DFT results

| crystal | space group | system | functional | remark | result | experiment |
|---|---|---|---|---|---|---|
| InGa3AlP5 | R3m | +0.75% biaxial strain in the (0001) plane | PBEsol | doubtful | static k value 13 | - |
| Fe2O3 | R-3c | - | LDA | - | D(E) averaged from about 0.2 eV below to about 0.2 eV above E_F 0.821 states/eV per atom; spin polarization P close to the Fermi level -97.33 %; largest atomic spin magnetic moment 0.907 μ_B | ordered moment = 5 μB (α, corundum, for Fe) |
| BaHgO2 | R-3m | +1.6% uniaxial strain along [1-100] | LDA | doubtful | hole effective mass (harmonic mean over directions) 1.166 m₀ | - |
| orthorhombic FeAuSi2 | Pmn21, no. 31 | - | PET-OMat-S (machine-learned potential) | - | cell volume per atom 14 A^3/atom | - |
| tetragonal Ga2AlBi3 | I-4m2, no. 119 | - | PW91 | doubtful | D(E) averaged from about 0.2 eV below to about 0.2 eV above E_F 0.060 states/eV per atom | - |
| MoS2 | - | sheet | LDA | - | average electron effective mass 0.45 m₀ | - |
| cubic Ho5Fe3Al2 | I213, no. 199 | - | PBE | - | ΔE_f -0.2 eV/atom | - |
| tetragonal Zr3Nb2C5 | I4/mmm, no. 139 | 10 GPa | PBEsol | - | D(E) averaged from about 0.2 eV below to about 0.2 eV above E_F 0.293 states/eV per atom | - |